Calculated properties

## monoclinic hafnium dioxide, interstitial hydrogen atom neighboring tantalum on the hafnium site, net spin 0 μB at charge +2 and 1 μB at charge +1, in a metastable form at charge +1
r2SCAN results
remark: one charge is never the lowest (negative U); the pair isn't bound at some charges; from an extrapolated curve; such values missed their lab check
relaxation energy (charge +1, from the geometry of charge +2): 0.75 eV
Huang Rhys factor (charge +1, from the geometry of charge +2): 13